DFT results

We ran r2SCAN+rVV10 on ordered Cd$_{0.5}$Zn$_{0.5}$Se [P$\bar{4}$m2] and found that its m$_h$* along the lightest direction is 0.58 m₀, its largest principal effective mass of holes is 0.73 m₀, its depth of the highest opposite-spin valence state below the valence band maximum is 0.00 eV and its splitting between the top two valence bands at the VBM is 0.00 eV.

We ran r²SCAN on a neutral vacancy on the O sublattice in LaTa$_7$O$_{19}$ (lanthanum heptatantalate) [P$\bar{6}$c2] and found that its change in net spin moment caused by a single vacancy is 0.00 Bohr magnetons.

When HfTi$_5$N$_6$ [C2/m] is calculated with r²SCAN, the crystal elongation from the Wulff construction is 1, the equilibrium crystal shape (ECS) flatness is 1.001, the surface area fraction of the dominant form on the equilibrium crystal shape is 67 %, the mean surface energy of the equilibrium morphology is 1.50 J m⁻², the E$_{form}$ (5 nm NP) is -1.779 eV atom⁻¹ and the equilibrium morphology sphericity is 0.81.

When Ti$_2$P(10$\bar{1}$0) surface [P$\bar{6}$2m] is calculated with r²SCAN (remark: on (10−10), nearest to Ti), the activation barrier E$_a$ for H$_2$O(ads) dissociation calculated with the r2SCAN functional is 0.10 eV and the E$_{TS}$ for H$_2$O dissociation in r2SCAN is -0.862 eV.

We ran r2SCAN+rVV10 on Cu$_2$HgSnSe$_3$S [Cm] and found that its shear modulus of elasticity is 21 GPa and its elastic modulus is 58 GPa.

We ran r2SCAN+rVV10 on CoScTe [F$\bar{4}$3m] and found that its mean atomic volume is 18 Å^3/atom.

We ran r²SCAN on Ti$_3$SiN [Cmcm] and found that its D$_{calc}$ is 4.74 g/cm^3, its cohesive energy per atom is 5.99 eV atom⁻¹ and its total DOS at the Fermi energy is 0.462 per eV per atom.

We ran r2SCAN+rVV10 on NaH2AsO4·H2O [P21/m] and found that its total magnetic moment per atom is 0.0 μB/atom.

We ran r²SCAN on SrPd$_2$Tl$_2$(100) surface [Pnma] and found that its WF is 3.1 eV.

We ran r²SCAN on a neutral vacancy on the Mg sublattice in LaMg$_5$Ir$_2$ [Immm] and found that its change in net spin moment caused by a single vacancy is 0.00 Bohr magnetons.

We ran r2SCAN+rVV10 on LaAsO$_3$ [P2$_1$/m] and found that its total magnetic moment per atom is 0.0 μB/atom.

When Y$_2$MgTe [Cmcm] is calculated with r2SCAN+rVV10, the formation energy per atom is -0.8 eV atom⁻¹.